Within r2SCAN meta-GGA, monoclinic TaRbO3 (C2/m) is found to have a density ρ of 6.26 g/cm^3 and a cohesive energy of the solid of 6.27 eV atom⁻¹.
Cu5Ge2Se7 (C2) was studied in HSE06+D3, where its density ρ equals 5.87 g/cm^3.
Cd3Se2S (Cc) was studied in r2SCAN+rVV10, where its density ρ equals 5.36 g/cm^3, its decomposition energy ΔE_d (compound minus competing phases) equals 3 meV per atom and its cohesive energy of the solid equals 2.82 eV atom⁻¹.
Cd3SeS2 (Cmc21) was studied in r2SCAN meta-GGA, where its density ρ equals 5.02 g/cm^3, its decomposition energy ΔE_d (compound minus competing phases) equals 2 meV per atom and its cohesive energy of the solid equals 2.73 eV atom⁻¹.
AuBiTe (C2/m) was studied in r2SCAN+rVV10, where its density ρ equals 10.13 g/cm^3, its decomposition energy ΔE_d (compound minus competing phases) equals 129 meV per atom, its cohesive energy of the solid equals 2.98 eV atom⁻¹ and its density of states at the Fermi energy equals 0.26 per eV per atom.
Si2BAs (R3m) was studied in r2SCAN meta-GGA, where its density ρ equals 3.48 g/cm^3, its decomposition energy ΔE_d (compound minus competing phases) equals 193 meV per atom and its cohesive energy of the solid equals 4.52 eV atom⁻¹.
Ti10Ge3As3 (P-62m) was studied in DFT-LDA, where its density ρ equals 6.34 g/cm^3, its decomposition energy ΔE_d (compound minus competing phases) equals 4 meV per atom and its density of states at the Fermi energy equals 0.76 per eV per atom.
Ir5LaSi2 (Immm) was studied in r2SCAN meta-GGA, where its density ρ equals 14.77 g/cm^3, its decomposition energy ΔE_d (compound minus competing phases) equals 52 meV per atom, its cohesive energy of the solid equals 6.84 eV atom⁻¹ and its density of states at the Fermi energy equals 0.66 per eV per atom.